Crystal  Case  Theory  Remark  Result
InGaZnO4 quenched into the amorphous state at 3 K ps⁻¹  Zn atom (bonded to 5 O; 2.66 Å from the defect) at interstitial H (charge +1; as a hydroxyl; nearest metals Zn at 2.3 Å, Ga at 2.4 Å, Zn at 2.4 Å, In at 2.6 Å and Zn at 2.7 Å)  DFT (r2SCAN)  such values missed their lab check; a learned potential made the glass  zinc-67 quadrupolar coupling C_Q -15.4 MHz; η (EFG) 0.05
the gas-phase dissociative electron attachment e⁻ + InCl2(NEtMe) → InCl2⁻ + NEtMe  -  r2SCAN-D4//ωB97X-D3(BJ)  not checked against measurements  thermodynamic threshold energy at 0 K -1.11 eV
the aqueous cleavage of the Si-N bond of Si(NH2)(OH)2-NHSiH3 (a cluster model of silicon nitride) by H3PO4  3 further explicit waters, etchant at 1 mol/L, associative path  PBE0-D3(BJ)/SMD//B3LYP-D4  this method missed its lab check; the change with temperature is unreliable; probably overstates the barrier, as another protonated group would leave first; ωB97M-V's Si-N barriers are far below those from measured etch rates  per-bond log10 TST rate (rate in s⁻¹) for 1 M etchant at T = 80 °C 8.3; per-bond log10 TST rate (rate in s⁻¹) for 1 M etchant at T = 160 °C 8.2
cleavage of free BaF2⁺ into BaF and F with the charge retained on the F fragment  -  ωB97M-V//ωB97X-D3(BJ)  not checked against measurements  fragmentation energy at 0 K 13.45 eV
the transition state for diffusion of O into the Cu(111) surface  the most weakly bound atom of an adsorbed layer of 5.9 O atoms/nm² (3 per cell), with the others left on the surface, between its most stable site on the surface and that up to 2.15 Å deep  rev-vdW-DF2  the saddle leads to a state with another adatom moved  shortest O–Cu distance 1.94 angstrom
hydroxylated monoclinic HfO2 (-111) facet with 2.3 terminal OH and 2.3 μ-OH groups per nm²  surface Hf atom (bonded to 5 O; 1.6 Å below the adsorbate-free surface's top heavy atom) beside the adsorbed product of the step O-H* + (O)2Hf(NEtMe)2* → (O)3Hf(NEtMe)* + HNEtMe (earlier: Hf(NEtMe)4 binds at O-H and loses NEtMe as HNEtMe, then the grafted group loses NEtMe as HNEtMe to another O-H), surface concentration Γ = 0.76 nm⁻²  PBEsol ΔSCF on r2SCAN+rVV10 geometries  its lab check passed, but had no case like this; the product may have lower forms; less sure for a transition metal in a compound  ΔE_B(Hf 4f7/2) relative to the substrate line 0.03 eV
Si-substituted wurtzite Al0.75Sc0.25N (cation-site fraction 6.25%) with compensating cation vacancies (cation-site fraction 2.08%)  0 GPa, Al32Sc12Si3N48 quasirandom supercell, single configuration, one polar domain  hybrid DFT (HSE06)  the same calculation in r2SCAN+rVV10 missed its lab check  piezoelectric coefficient d33 14.1 pm/V; piezoelectric coefficient d31 -4.8 pm/V; piezoelectric coefficient d15 -2.6 pm/V; effective piezoelectric coefficient d33,f of a clamped film along c 9.31 pm/V
a-GaZnO (Ga:Zn = 1:1)  metal with the most spin at interstitial H (charge 0; with a neutral H atom or a hole on O)  DFT (r2SCAN)  a learned potential made the glass; the isotropic part lacks core polarization; such forms are almost never the stable ones; some sites aren't minima in HSE06; some sites ionize in HSE06  isotropic ⁶⁷Zn hyperfine coupling (mean over 8 sites where that is Zn) -24.0 MHz; isotropic ⁶⁷Zn hyperfine coupling (lowest of 8 sites where that is Zn) -51.0 MHz; isotropic ⁶⁷Zn hyperfine coupling (highest of 8 sites where that is Zn) 31.0 MHz; scatter (1σ) of the isotropic ⁶⁷Zn hyperfine coupling (over 8 sites where that is Zn) 27 MHz